Simulation summary

r²SCAN+D3(BJ)+SOC predicts that a (10-10) film of TaMo3N4 (about 7 Å thick, with C for the outermost N) has a density of states within about 0.2 eV of the Fermi energy of 0.493 states/eV per atom.